Simulation summary

w-aluminium nitride, B on the Al site neighboring Ca on the Al site, charge 0, spin 1/2, about Cs symmetry, nucleus: Al with 4 N at 1.87 to 1.92 Å, 1.92 Å from the atom with the most spin; HSE06 (remark: the isotropic part lacks core polarization); smallest-magnitude principal value of the ²⁷Al hyperfine tensor: -22.4 MHz; principal ²⁷Al hyperfine coupling of second-largest magnitude: -25.4 MHz; principal ²⁷Al hyperfine coupling of largest magnitude: -26.0 MHz